Simulation summary

the reaction SiCl2OCH3* → SiClOCH3* + Cl* on Si-terminated HfSi(210) (axes b < c < a) by harmonic transition-state theory on RPBE//rev-vdW-DF2 => log10 of the forward rate constant in s⁻¹ (200 °C) 12.5, log10 of the forward rate constant in s⁻¹ (300 °C) 12.5, log10 of the forward rate constant in s⁻¹ (400 °C) 12.6, log10 of the backward rate constant in s⁻¹ (300 °C, per site at unit coverages) 10.9
reaction Ru(C6H6)(tmm)* → Ru(C6H6)* + tmm* on Ru(0001) precovered with 7.5 CO per nm², 1.59 nm² cell, tmm: trimethylenemethane by harmonic transition-state theory on rev-vdW-DF2 (remark: this method missed its lab check on clean surfaces' barriers; the path may rise further; only an estimate, as no saddle converged; may be too fast, as any rise to the separated fragments isn't counted) => log10 of the forward rate constant in s⁻¹ (200 °C) -31.6, log10 of the forward rate constant in s⁻¹ (300 °C) -24.0, log10 of the forward rate constant in s⁻¹ (400 °C) -18.7, log10 of the reaction probability per collision from the gas (300 °C, if the layer doesn't block it) -25.0
H elimination from adsorbed cyclo[C(CH3)CH2CH2CH2CH2] to cyclo[C(CH3)CH2CH2CH2CH]* and H* on the D0₂₃-ZrAl3(110) surface terminated by Al by harmonic transition-state theory on rev-vdW-DF2 (remark: this method missed its lab check on barriers) => log10 of the forward rate constant in s⁻¹ (200 °C) 3.2, log10 of the forward rate constant in s⁻¹ (300 °C) 5.0, log10 of the forward rate constant in s⁻¹ (400 °C) 6.2, log10 of the backward rate constant in s⁻¹ (300 °C, per site at unit coverages) 4.7
H2(ads) → 2 H(ads) on Al-terminated Al3Ti(110), Cl precoverage 11.4 nm⁻², surface cell area 1.4 nm² by harmonic transition-state theory on RPBE//rev-vdW-DF2 (remark: the surface itself rearranges; an adsorbed state may be short-lived; the layer has a lower arrangement that the search missed; the barrier may be far too high, as the path may not begin at the reactant's lowest pose; may include a further rebuilding of the surface; a lower path may have been missed; DFT didn't follow the whole path) => log10 of the forward rate constant in s⁻¹ (200 °C) 0.1, log10 of the forward rate constant in s⁻¹ (300 °C) 1.7, log10 of the forward rate constant in s⁻¹ (400 °C) 2.9
reaction Al(acac)(CH3)* → Al(acac)* + CH3* on Al/Cu-terminated θ-CuAl2(101), acac: acetylacetonate by harmonic transition-state theory on RPBE//rev-vdW-DF2 => log10 of the forward rate constant in s⁻¹ (200 °C) 4.0, log10 of the forward rate constant in s⁻¹ (300 °C) 5.6, log10 of the forward rate constant in s⁻¹ (400 °C) 6.7, log10 of the backward rate constant in s⁻¹ (300 °C, per site at unit coverages) 9.4
the reaction MoI2* + H* → MoI* + HI* on Mo/Si-terminated tetragonal MoSi2(110) by harmonic transition-state theory on r²SCAN+rVV10//rev-vdW-DF2 (remark: the same calculation in rev-vdW-DF2 missed its lab check on barriers; a lower path, on which other bonds change too, may exist) => log10 of the forward rate constant in s⁻¹ (200 °C, per site at unit coverages) -9.2, log10 of the forward rate constant in s⁻¹ (300 °C, per site at unit coverages) -5.4, log10 of the forward rate constant in s⁻¹ (400 °C, per site at unit coverages) -2.6, log10 of the backward rate constant in s⁻¹ (300 °C, per site at unit coverages) 11.8
CHCC* dissociation into CH* + C2* on the nitrogen-terminated (10-11) surface of ε-TaN by harmonic transition-state theory on optB88-vdW//rev-vdW-DF2 (remark: the same calculation in rev-vdW-DF2 missed its lab check on barriers) => log10 of the forward rate constant in s⁻¹ (200 °C) -1.9, log10 of the forward rate constant in s⁻¹ (300 °C) 0.5, log10 of the forward rate constant in s⁻¹ (400 °C) 2.2, log10 of the backward rate constant in s⁻¹ (300 °C, per site at unit coverages) -5.9
reaction Ni(EtCp)2* + H* → Ni(EtCp)* + EtCpH* on Al-terminated Ni2Al3(10-11), EtCpH: 1-ethylcyclopentadiene by harmonic transition-state theory on r²SCAN+rVV10//rev-vdW-DF2 (remark: the same calculation in rev-vdW-DF2 missed its lab check on barriers; the path may rise further; only an estimate, as no saddle converged) => log10 of the forward rate constant in s⁻¹ (200 °C, per site at unit coverages) 1.2, log10 of the forward rate constant in s⁻¹ (300 °C, per site at unit coverages) 3.2, log10 of the forward rate constant in s⁻¹ (400 °C, per site at unit coverages) 4.6, log10 of the backward rate constant in s⁻¹ (300 °C, per site at unit coverages) -23.1
the reaction cyclo[C(CF3)CHC(CF3)OSiHO]* → SiHOC(CF3)(CHC(CF3)(O))* on Ir(111) by harmonic transition-state theory on r²SCAN+rVV10//rev-vdW-DF2 (remark: the same calculation in rev-vdW-DF2 missed its lab check on barriers) => log10 of the forward rate constant in s⁻¹ (200 °C) 5.1, log10 of the forward rate constant in s⁻¹ (300 °C) 6.4, log10 of the forward rate constant in s⁻¹ (400 °C) 7.4, log10 of the backward rate constant in s⁻¹ (300 °C) 10.4
the reaction Ru(cyclo[CCHCHCHCHCH])* → Ru* + cyclo[CCHCHCHCHCH]* on Al/Ru-terminated RuAl(110) by harmonic transition-state theory on RPBE//rev-vdW-DF2 (remark: an adsorbate's ring lies on the surface, and has nearly left its metal; the saddle has no imaginary mode on a rigid slab) => log10 of the forward rate constant in s⁻¹ (200 °C) -2.8, log10 of the forward rate constant in s⁻¹ (300 °C) -0.1, log10 of the forward rate constant in s⁻¹ (400 °C) 1.8
reaction MoH2(EtCp)2* → MoH(EtCp)2* + H* on Mo(110) precovered with 9.1 O per nm², surface cell area 1.75 nm² by harmonic transition-state theory on rev-vdW-DF2 (remark: this method missed its lab check on clean surfaces' barriers; an adsorbate's ring lies on the surface, and has nearly left its metal; may be too fast, as any rise to the separated fragments isn't counted) => log10 of the forward rate constant in s⁻¹ (200 °C) 10.4, log10 of the forward rate constant in s⁻¹ (300 °C) 10.8, log10 of the forward rate constant in s⁻¹ (400 °C) 11.1
reaction Rh(EtCp)(cod)* → Rh(EtCp)* + cod* on Rh(211) precovered with 11.2 H per nm², 1.78 nm² cell, cod: 1,5-cyclooctadiene by harmonic transition-state theory on rev-vdW-DF2 (remark: this method missed its lab check on clean surfaces' barriers; an adsorbate's ring lies on the surface, and has nearly left its metal; the barrier may be too high, as the path starts above the reactants' lowest state; a lower path, on which other bonds change too, may exist; DFT didn't follow the whole path; may be too fast, as any rise to the separated fragments isn't counted) => log10 of the forward rate constant in s⁻¹ (200 °C) -2.3, log10 of the forward rate constant in s⁻¹ (300 °C) 0.4, log10 of the forward rate constant in s⁻¹ (400 °C) 2.3
SiH3Cl* dissociation to SiH3* and Cl* on the Ni/Si-terminated NiSi(111) surface at a preadsorbed CH2CHCH2 coverage of 1.7 nm⁻², surface cell area 1.16 nm² by harmonic transition-state theory on optB88-vdW//rev-vdW-DF2 (remark: the same calculation in rev-vdW-DF2 missed its lab check on clean surfaces' barriers) => log10 of the forward rate constant in s⁻¹ (200 °C) 9.9, log10 of the forward rate constant in s⁻¹ (300 °C) 10.3, log10 of the forward rate constant in s⁻¹ (400 °C) 10.6, log10 of the backward rate constant in s⁻¹ (300 °C, per site at unit coverages) -2.3, log10 of the reaction probability per collision from the gas (300 °C, if the layer doesn't block it) -2.2
reaction IrCl* → Ir* + Cl* on Al/Ir-terminated IrAl(110) precovered with 6.8 Al(CH3) per nm², surface cell area 1.02 nm² by harmonic transition-state theory on rev-vdW-DF2 (remark: this method missed its lab check on clean surfaces' barriers; only an estimate, as no saddle converged) => log10 of the forward rate constant in s⁻¹ (200 °C) -8.1, log10 of the forward rate constant in s⁻¹ (300 °C) -4.4, log10 of the forward rate constant in s⁻¹ (400 °C) -1.8
CHNH* → CNH* + H*, Al/Cu-terminated η2-CuAl(001), axes b < c < a by harmonic transition-state theory on rev-vdW-DF2 (remark: this method missed its lab check on barriers) => log10 of the forward rate constant in s⁻¹ (200 °C) -2.8, log10 of the forward rate constant in s⁻¹ (300 °C) 0.0, log10 of the forward rate constant in s⁻¹ (400 °C) 2.0, log10 of the backward rate constant in s⁻¹ (300 °C, per site at unit coverages) 8.9
the reaction SiBr2N(CH3)2* → SiBrN(CH3)2* + Br* on Si/Ti-terminated C54-TiSi2(131) (axes a < b < c) by harmonic transition-state theory on rev-vdW-DF2 (remark: this method missed its lab check on barriers; a bond is so stretched that an adsorbate may be little more than its pieces; the path may not begin at the reactant's pose) => log10 of the forward rate constant in s⁻¹ (200 °C) 10.9, log10 of the forward rate constant in s⁻¹ (300 °C) 10.9, log10 of the forward rate constant in s⁻¹ (400 °C) 10.9
reaction ZrCpCl3* + SiI3* → ZrCpCl2* + SiClI3* on Si-terminated ZrSi2(021) (axes c < a < b) by harmonic transition-state theory on rev-vdW-DF2 (remark: this method missed its lab check on barriers; the saddle has no imaginary mode on a rigid slab; close to its periodic image, so may depend on the cell's size; a lower path, on which other bonds change too, may exist) => log10 of the forward rate constant in s⁻¹ (200 °C, per site at unit coverages) 0.6, log10 of the forward rate constant in s⁻¹ (300 °C, per site at unit coverages) 2.6, log10 of the forward rate constant in s⁻¹ (400 °C, per site at unit coverages) 3.9, log10 of the backward rate constant in s⁻¹ (300 °C, per site at unit coverages) 7.1
Co(CO)3(NO)* → Co(CO)2(NO)* + CO* on the Co/Si-terminated CoSi(100) surface with 20.5 preadsorbed Co atoms/nm², surface cell area 1.17 nm² by harmonic transition-state theory on r²SCAN+rVV10//rev-vdW-DF2 (remark: the same calculation in rev-vdW-DF2 missed its lab check on clean surfaces' barriers; the energy of spin polarization is rev-vdW-DF2's; an adsorbed state may be short-lived; it may split as it lands; the slab's lower magnetic state isn't used; may be too fast, as any rise to the separated fragments isn't counted) => log10 of the forward rate constant in s⁻¹ (200 °C) 13.0, log10 of the forward rate constant in s⁻¹ (300 °C) 13.1, log10 of the forward rate constant in s⁻¹ (400 °C) 13.1
reaction Al(CH3)2Cl* → Al(CH3)Cl* + CH3* on Al/Sc-terminated Al3Sc(111) precovered with 2.5 Me-amd per nm², 2.03 nm² cell, Me-amd: N,N'-dimethylacetamidinate by harmonic transition-state theory on rev-vdW-DF2 (remark: this method missed its lab check on clean surfaces' barriers; the layer rearranges into a higher form than its reference, and a lower one may exist; may be too fast, as any rise to the separated fragments isn't counted) => log10 of the forward rate constant in s⁻¹ (200 °C) 4.6, log10 of the forward rate constant in s⁻¹ (300 °C) 5.9, log10 of the forward rate constant in s⁻¹ (400 °C) 6.9, log10 of the reaction probability per collision from the gas (300 °C, if the layer doesn't block it) -2.1
dissociation of adsorbed SiH3N(CH3)2 into adsorbed SiH2N(CH3)2 and H on W-covered, Si-terminated tetragonal WSi2(112) (18.5 W nm⁻²), surface cell area 1.24 nm² by harmonic transition-state theory on rev-vdW-DF2 (remark: this method missed its lab check on clean surfaces' barriers; a pose with a barely broken bond is lower; an adsorbed state may be short-lived; it may split as it lands; the saddle has no imaginary mode on a rigid slab; the layer is metastable; may be too fast, as any rise to the separated fragments isn't counted) => log10 of the forward rate constant in s⁻¹ (200 °C) 11.5, log10 of the forward rate constant in s⁻¹ (300 °C) 11.8, log10 of the forward rate constant in s⁻¹ (400 °C) 12.0
IrCl(CO)3* → Ir(CO)3* + Cl* step on IrSi(011) with Si termination, axes b < a < c, and 10.2 H per nm² preadsorbed, surface cell area 1.57 nm² by harmonic transition-state theory on optB88-vdW//rev-vdW-DF2 (remark: the same calculation in rev-vdW-DF2 missed its lab check on clean surfaces' barriers; the layer rearranges into a higher form than its reference, and a lower one may exist; may be too fast, as any rise to the separated fragments isn't counted) => log10 of the forward rate constant in s⁻¹ (200 °C) 4.8, log10 of the forward rate constant in s⁻¹ (300 °C) 5.9, log10 of the forward rate constant in s⁻¹ (400 °C) 6.6
cleavage of SiH3N(CH3)2* into SiH2N(CH3)2* + H* on a TaSi2(10-12) slab terminated by Si and pre-covered by 3.9 N(CH3)2 per nm², surface cell area 1.53 nm² by harmonic transition-state theory on r²SCAN+rVV10//rev-vdW-DF2 (remark: the same calculation in rev-vdW-DF2 missed its lab check on clean surfaces' barriers; an adsorbed state may be short-lived; it may split as it lands; the layer rearranges into a higher form than its reference, and a lower one may exist; no saddle, as the path falls straight to the products; may be too fast, as any rise to the separated fragments isn't counted) => log10 of the forward rate constant in s⁻¹ (200 °C) 12.0, log10 of the forward rate constant in s⁻¹ (300 °C) 11.6, log10 of the forward rate constant in s⁻¹ (400 °C) 11.3
reaction AlCl3* → AlCl2* + Cl* on Al-terminated γ-TiAl(110) precovered with 3.7 CH3CH(CH3)O per nm², surface cell area 1.37 nm² by harmonic transition-state theory on RPBE//rev-vdW-DF2 (remark: the layer rearranges into a higher form than its reference, and a lower one may exist; an adsorbed state may be short-lived; the search may have missed a lower arrangement of the layer; no saddle, as the path falls straight to the products; may be too fast, as any rise to the separated fragments isn't counted; the reactant is unbound in this method, so this means little) => log10 of the forward rate constant in s⁻¹ (200 °C) 8.6, log10 of the forward rate constant in s⁻¹ (300 °C) 9.3, log10 of the forward rate constant in s⁻¹ (400 °C) 9.7
Mo(PF3)2(ads) → Mo(PF3)(ads) + PF3(ads) on Mo5Si3(110) with Si termination by harmonic transition-state theory on RPBE//rev-vdW-DF2 (remark: an earlier saddle may be higher) => log10 of the forward rate constant in s⁻¹ (200 °C) -6.8, log10 of the forward rate constant in s⁻¹ (300 °C) -3.4, log10 of the forward rate constant in s⁻¹ (400 °C) -1.0